Simulation summary

CoCp(CO)2 adsorbed on α-cristobalite SiO2(101) with 4.9 Si-CH3 per nm², 0.61 intact molecules per nm² / r²SCAN+rVV10 / shortest nonbonded distance from adsorbate Co to surface H: 2.93 Å / largest change in Co-C bond length on adsorption: 0.013 Å